Simulation summary

At the r2SCAN meta-GGA level, TaReSi (No. 46) shows a Ta 5d partial density of states at the Fermi level per eV per Ta atom of 0.37, a Re 5d partial density of states at the Fermi level per eV per Re atom of 0.33 and a Si 3p partial density of states at the Fermi level per eV per Si atom of 0.044. According to r2SCAN meta-GGA, Y2RhIr4B4 (No. 69) has an Y 4d partial density of states at the Fermi level per eV per Y atom of 0.63, a Rh 4d partial density of states at the Fermi level per eV per Rh atom of 0.43, an Ir 5d partial density of states at the Fermi level per eV per Ir atom of 0.18 and a B 2p partial density of states at the Fermi level per eV per B atom of 0.14. According to r2SCAN meta-GGA, Co2Ni (No. 62) has a Co 3d partial density of states at the Fermi level per eV per Co atom of 0.76 and a Ni 3d partial density of states at the Fermi level per eV per Ni atom of 0.71. At the r2SCAN meta-GGA level, Sc2Pd2Al (No. 71) shows a Sc 3d partial density of states at the Fermi level per eV per Sc atom of 0.80, a Pd 4d partial density of states at the Fermi level per eV per Pd atom of 0.19 and an Al 3p partial density of states at the Fermi level per eV per Al atom of 0.69. At the r2SCAN meta-GGA level, Yb2Co2SiC (No. 71) shows an Yb 5d partial density of states at the Fermi level per eV per Yb atom of 0.24, an Yb 4f partial density of states at the Fermi level per eV per Yb atom of 2.71, a Co 3d partial density of states at the Fermi level per eV per Co atom of 0.58, a Si 3p partial density of states at the Fermi level per eV per Si atom of 0.24 and a C 2p partial density of states at the Fermi level per eV per C atom of 0.18. According to r2SCAN meta-GGA, Bi2PtO4 (No. 130) has a Bi 6s partial density of states at the Fermi level per eV per Bi atom of 0.008, a Bi 6p partial density of states at the Fermi level per eV per Bi atom of 0.097, a Pt 5d partial density of states at the Fermi level per eV per Pt atom of 0.60 and an O 2p partial density of states at the Fermi level per eV per O atom of 0.033. At the r2SCAN meta-GGA level, Sr2Pt4Al3 (No. 64) shows a Sr 4d partial density of states at the Fermi level per eV per Sr atom of 0.35, a Pt 5d partial density of states at the Fermi level per eV per Pt atom of 0.19 and an Al 3p partial density of states at the Fermi level per eV per Al atom of 0.38. According to r2SCAN meta-GGA, VFeSi (No. 62) has a V 3d partial density of states at the Fermi level per eV per V atom of 0.87, a Fe 3d partial density of states at the Fermi level per eV per Fe atom of 0.53 and a Si 3p partial density of states at the Fermi level per eV per Si atom of 0.082. At the r2SCAN meta-GGA level, Hf4PdN2 (Cmcm) shows a Hf 5d partial density of states at the Fermi level per eV per Hf atom of 0.60, a Pd 4d partial density of states at the Fermi level per eV per Pd atom of 0.32 and a N 2p partial density of states at the Fermi level per eV per N atom of 0.093. At the r2SCAN meta-GGA level, MgAu3Zn4 (No. 71) shows an Au 5d partial density of states at the Fermi level per eV per Au atom of 0.049 and a Zn 3d partial density of states at the Fermi level per eV per Zn atom of 0.005. At the r2SCAN meta-GGA level, ScPtAg2 (No. 139) shows a Sc 3d partial density of states at the Fermi level per eV per Sc atom of 0.46, a Pt 5d partial density of states at the Fermi level per eV per Pt atom of 0.11 and an Ag 4d partial density of states at the Fermi level per eV per Ag atom of 0.059. At the r2SCAN meta-GGA level, Sc2CrPd9 (No. 123) shows a Sc 3d partial density of states at the Fermi level per eV per Sc atom of 0.35, a Cr 3d partial density of states at the Fermi level per eV per Cr atom of 1.51 and a Pd 4d partial density of states at the Fermi level per eV per Pd atom of 0.63. According to r2SCAN+rVV10, NiFeSe4 (No. 12) has a Ni 3d partial density of states at the Fermi level per eV per Ni atom of 0.22, a Fe 3d partial density of states at the Fermi level per eV per Fe atom of 1.32 and a Se 4p partial density of states at the Fermi level per eV per Se atom of 0.29. According to r2SCAN meta-GGA, ScHfTi (Cmcm) has a Sc 3d partial density of states at the Fermi level per eV per Sc atom of 0.88, a Hf 5d partial density of states at the Fermi level per eV per Hf atom of 0.68 and a Ti 3d partial density of states at the Fermi level per eV per Ti atom of 0.76. According to r2SCAN meta-GGA, Rb2K6Hg3O (No. 12) has a Hg 5d partial density of states at the Fermi level per eV per Hg atom of 0.002 and an O 2p partial density of states at the Fermi level per eV per O atom of 0.15. At the r2SCAN meta-GGA level, YZr2Ni (No. 99) shows an Y 4d partial density of states at the Fermi level per eV per Y atom of 0.79, a Zr 4d partial density of states at the Fermi level per eV per Zr atom of 0.62 and a Ni 3d partial density of states at the Fermi level per eV per Ni atom of 0.34.